{"compound": "HfZrTiTe6", "space_group": "Cm", "system": "[010] axis strained by +2%, remaining dimensions unchanged", "method": "HSE06+D3(BJ)", "theoretical bandgap [eV]": 0.00}